Simulation summary

Q: What does r2SCAN+rVV10 give for tetrakis(dimethylamido)hafnium adsorbed on a full inhibitor layer of diethyl sulfide (bound by Et2S → C2H5S* + C2H5*; 2.5 per nm²) on clean Ru(0001) surface (1.57 nm² cell)?
A: The shortest distance from the molecule's Hf to an inhibitor's H is 3.24 Å, the vertical distance of the precursor's Hf above the undisturbed layer's highest heavy atom is 2.6 Å and the Q_Bader(adsorbate) is 0.01 e.